Simulation summary

WC predicts that VHf in Pm3̄m, No. 221 has a magnetic moment per atom of 1.03 μB per atom.
HSE12s gives a (001)-cut slab of Mo (molybdenum) (~8 Å thick, outermost Mo replaced by Fe) a magnetic moment per atom of 0.51 μB per atom.